Computed values

| crystal | symmetry | system | functional | remark | result |
|---|---|---|---|---|---|
| BaPb$_{2}$Sr$_{7}$Te$_{10}$ | Amm2 | - | GGA-PBEsol | - | volume 36.2 Å³/atom |
| Ir$_{2}$Ti$_{3}$W | - | thin film exposing the (110) face, thickness ≈ 9 Å, indexed as {110} in the underlying cubic cell, Co substituted for the outermost Ir | HSE03 | - | density of states within about 0.2 eV of the Fermi level 0.770 states/eV per atom |
| Ga$_{2}$LaNiRh (100) | P4/nmm | 6.4 Å thick film | r²SCAN | - | work function 3.76 eV |
| chalcopyrite ZnSnP2 | I-42d | Ti substituting for Zn, 1 in 8 | HSE | - | computed gap between filled and empty levels 0.885 eV; net spin moment of the cell 2 μB; largest spin moment on one atom 1.359 μB |
| AsCd$_{3}$IMgSe$_{2}$ | P1 | - | GGA-PBEsol | - | volume 29.7 Å³/atom |
| Ga5AlN3Sb3 | Cm | - | HSE | - | shortest distance between two atoms 1.847 Å |
| Cu$_{4}$NbV | C2/m | - | r²SCAN | - | density 8.558 g/cm³; mean distance to the nearest neighbour 2.524 Å; mean distance from Nb to its 12 nearest neighbours 2.643 Å; mean distance from V to its 12 nearest neighbours 2.633 Å |
| Pb8Te | I4/mmm | - | r²SCAN+SOC | - | density of states within about 0.2 eV of the Fermi level 0.563 states/eV per atom |
| Cu$_{5}$Ti | F$\bar{4}$3m | - | DFT-LDA | - | density of states within about 0.4 eV of the Fermi level 0.602 states/eV per atom |
| AlBa$_{4}$Zn | P4/mmm | neutral Ar at an interstitial site, 24-site supercell | SCAN+rVV10 | - | density of states within about 0.4 eV of the Fermi level 0.846 states/eV per atom |
| HfPd$_{2}$Te$_{6}$ | P$\bar{3}$m1 | - | BEEF-vdW | - | density of states within about 0.4 eV of the Fermi level 0.516 states/eV per atom |
| Al$_{3}$As$_{2}$In$_{2}$Sb$_{3}$ | Cm | Se replacing As (next to 1 Al and 3 In), on 1 of 6 sublattice sites | GAM | doubtful: it includes the strain energy of another functional's geometry | substitution energy -0.04 eV |
| Al$_{8}$Ni$_{3}$ | C2/m | Au replacing Ni (next to 12 Al), on 1 of 9 sublattice sites | vdW-DF-C09 | doubtful: it includes the strain energy of another functional's geometry | substitution energy 0.56 eV |
| Ru2Co2NiSi10 | C2/m | (110) surface, 9.1 Å film | rMS-RPBEl | doubtful: it includes the strain energy of another functional's geometry | surface energy 1.75 J/m2 |
| BaEu$_{2}$NiO$_{5}$ (100) | Immm | 5.7 Å thick film | GGA-PBEsol | - | net moment 1.48 μB/atom |
| Cu$_{4}$La$_{5}$Zn (101) | P4/mmm | 10.6 Å thick film | vdW-DF | doubtful: it includes the strain energy of another functional's geometry | surface energy 1.26 J/m2 |